Computed values

(001)-oriented anatase TiO$_2$ after surface hydroxylation (4.7 × 10¹⁴ terminal OH groups/cm²), Al atom (in C2H6Al; bonded to 2 C, and to 2 O of the surface) of the adsorbed product of the step O-H* + AlMe3 → O-AlMe2* + CH4, θ = 0.78 nm⁻²; r2SCAN+rVV10 (remark: the real surface's full reconstruction is left out; the product may have lower forms); minimum bond distance r$_{min}$(Al–C) 1.95 Å; length of the longest aluminum–carbon bond 1.97 Å; shortest Al–O_surf bond distance 1.83 Å; longest adsorbate–surface Al–O bond 1.90 Å; height above the topmost non-hydrogen atom of the adsorbate-free surface 1.0 Å